Calculated properties

* Co2 Ga1 Hf2 Pt2 Zn1 (P-4m2), +1.5% uniaxial strain along [110]: DFT-PBEsol lattice constant a 4.392 angstrom, lattice constant c 6.098 angstrom, ρ 14.12 g/cc, mean distance to the closest neighbouring atom 2.670 angstrom, distance from hafnium to the closest atom in its first coordination shell 2.666 angstrom, longest Hf bond length in the first coordination shell 2.680 angstrom
* Bi1 Ni1 Rh1 Sb1 Sr1 (P4/nmm): DFT-PBEsol electronic DOS in a window of about ±0.2 eV centered on the Fermi energy 0.708 states/eV per atom